We ran SCAN on a Sb(Si) center (site 3 of 5) in Sn2Ge5Si5 in Pm, No. 6 (site fraction 1/10) (remark: doubtful: it includes the strain energy of another functional's geometry) and found that its substitutional energy is 0.6 eV.

When a Sb(Ge) center in YAl2Ge2 in P-3m1, No. 164 (site fraction 1/12) is calculated with PET-OMAD-S (machine-learned potential), the substitutional energy is 0.7 eV.

We ran DFT-r2SCAN on a Pb(Li) center in half-Heusler LiZnP (site fraction 1/16) and found that its substitutional energy is 5.4 eV.

When a N(O) center in ZnO in P42/mnm, No. 136 (site fraction 1/16) is calculated with DFT-PBEsol, the substitutional energy is 4.4 eV.

We ran AM05 on a Sn(Ga) center in ordered Ga0.5Al0.5As in Pmn21, No. 31 (site fraction 1/8) (remark: doubtful: it includes the strain energy of another functional's geometry) and found that its substitutional energy is 1.5 eV.

We ran DFT-PBEsol on an I(Te) center in B1 LaTe (site fraction 1/16) and found that its substitutional energy is 0.8 eV.

When Pb substituting for Mo in WMoSi4 in Fddd (1 in 4) is calculated with WC (remark: doubtful: it includes the strain energy of another functional's geometry), the substitutional energy is 7.7 eV.

When a Se(P) center in ordered AlP0.25As0.5Sb0.25 in P-42m, No. 111 (site fraction 1/4) is calculated with DFT-r2SCAN, the substitutional energy is 0.6 eV.

We ran MACE-MPA-0 (machine-learned potential) on a Mn(Cu) center (site 1 of 2) in Cu3AsSe4 in I-42m, No. 121 (site fraction 1/12) and found that its substitutional energy is -0.5 eV.

We ran DFT-PBEsol on an As(S) center (next to 1 Be and 3 Zn) in Mg2BeZn2S5 in R3m, No. 160 (site fraction 1/20) and found that its substitutional energy is 2.8 eV.

We ran DFT-PBE on a F(O) center (site 1 of 2) in Mg2SiO4 in P-3m1, No. 164 (site fraction 1/24) (remark: doubtful: it includes the strain energy of another functional's geometry) and found that its substitutional energy is 2.8 eV.

When a Si(Ge) center in ilmenite-type ZnGeO3 (site fraction 1/8) is calculated with MACE-MPA-0+D3(BJ) (machine-learned potential), the substitutional energy is -2.8 eV.